tetragonal Ga₃AsSb₂ (I4̄m2); optB88-vdW (remark: doubtful: it includes the strain energy of another functional's geometry); formation energy from the elements: -0.2 eV per atom
CaSi2 (P6/mmm), on the lattice of BaSi2; r2SCAN meta-GGA; average DOS within approximately ±0.2 eV of the Fermi level: 0.539 states/eV per atom